Task: estimate the GGA-PBEsol result for ordered Cd₀.₅Zn₀.₅S (Cm) (under +1.8% shear between [100] and [010]).
Answer: average distance from each atom to its closest neighbor 2.374 Å, shortest Zn nearest-neighbour distance 2.308 Å and longest Zn bond length in the first coordination shell 2.372 Å

Q: What does GGA-PBE give for NiAs-type titanium(II) sulfide (+1% strain along [0001], no Poisson relaxation)?
A: The average distance from each atom to its closest neighbor is 2.491 Å, the shortest Ti nearest-neighbour distance is 2.491 Å and the longest Ti bond length in the first coordination shell is 2.491 Å.

Task: estimate the LDA result for N1 Si1 W1 Zr1 (R3m) (same cell size and shape as ZrTaSiN).
Answer: average distance from each atom to its closest neighbor 2.273 Å and average of the 3 shortest interatomic distances from the W site 2.122 Å

Q: What does GGA-PBE give for epsilon-Ag₃Sn (ε_biax = +2.4% in the (010) plane, all other strains zero)?
A: The average distance from each atom to its closest neighbor is 3.011 Å, the shortest Ag nearest-neighbour distance is 3.004 Å and the longest Ag bond length in the first coordination shell is 3.147 Å.

Q: What does GGA-PBE give for Ag2 Ba1 S4 Sn1 (I222) (under +2.25% shear between [100] and [010])?
A: The average distance from each atom to its closest neighbor is 2.550 Å, the shortest S nearest-neighbour distance is 2.428 Å and the longest S bond length in the first coordination shell is 2.463 Å.

Q: What does GGA-PBEsol give for a nanosheet of Se1 Sn1 Te1 (same cell size and shape as WTeSe)?
A: The average distance from each atom to its closest neighbor is 2.744 Å, the thickness between the outermost atoms is 6.799 Å and the average of the 8 shortest interatomic distances from the Sn site is 3.162 Å.

Task: estimate the GGA-PBE result for Ga2 N7 Sc5 (C2/m) (same cell size and shape as Sc₅In₂N₇).
Answer: average distance from each atom to its closest neighbor 2.236 Å and average of the 6 shortest interatomic distances from the Ga site 2.262 Å

Task: estimate the GGA-PBE result for ZnHgSeTe (P3m1) (on the lattice of CdHgSeTe).
Answer: average distance from each atom to its closest neighbor 2.744 Å and average of the 4 shortest interatomic distances from the Zn site 2.734 Å

Task: estimate the r2SCAN+rVV10 result for Nb1 S2 Te2 W1 (P-6m2) (under +2.25% shear between [11-20] and [0001]).
Answer: average distance from each atom to its closest neighbor 2.616 Å, shortest S nearest-neighbour distance 2.447 Å and longest S bond length in the first coordination shell 2.449 Å

Q: What does GGA-PBEsol give for Co5 Fe1 (P2/m) (under +2.4% shear between [010] and [001])?
A: The average distance from each atom to its closest neighbor is 2.428 Å, the shortest Fe nearest-neighbour distance is 2.454 Å and the longest Fe bond length in the first coordination shell is 2.506 Å.

Task: estimate the GGA-PBEsol result for a nanosheet of Hf1 S8 Sn2 Zr1.
Answer: average distance from each atom to its closest neighbor 2.538 Å, thickness between the outermost atoms 2.933 Å, cell parameter a 7.237 Å, lattice parameter b 12.71 Å and average of the 3 shortest interatomic distances from the S site 2.563 Å

Task: estimate the GGA-PBEsol result for PZT 50/50 (Pmm2) (ε_biax = +4.5% in the (001) plane, all other strains zero) (remark: doubtful: the cells may differ in a second way, such as a distortion that only some of them made, so their differences needn't come from the stated change).
Answer: average distance from each atom to its closest neighbor 2.024 Å, shortest Ti nearest-neighbour distance 1.779 Å and longest Ti bond length in the first coordination shell 2.372 Å

Task: estimate the GGA-PBE result for As2 Fe1 Mo1 (Pmn2₁) (ε_biax = -4.5% in the (100) plane, all other strains zero).
Answer: average distance from each atom to its closest neighbor 2.401 Å, shortest Mo nearest-neighbour distance 2.389 Å and longest Mo bond length in the first coordination shell 2.522 Å

Q: What does GGA-PBE give for Ge2 Hf1 O8 Zr1 (I-4) (same cell size and shape as HfZrSi₂O₈)?
A: The average distance from each atom to its closest neighbor is 1.819 Å and the average of the 4 shortest interatomic distances from the Ge site is 1.763 Å.

Q: What does r2SCAN+D3(BJ) give for SnCdO2 (P4mm) (on the lattice of SnZnO2)?
A: The average distance from each atom to its closest neighbor is 2.171 Å and the average of the 4 shortest interatomic distances from the Cd site is 2.233 Å.

Q: What does GGA-PBE give for Ge2 O8 Si1 Sn1 (P2/m) (under +2.25% shear between [001] and [010])?
A: The average distance from each atom to its closest neighbor is 1.878 Å, the shortest Sn nearest-neighbour distance is 2.005 Å and the longest Sn bond length in the first coordination shell is 2.115 Å.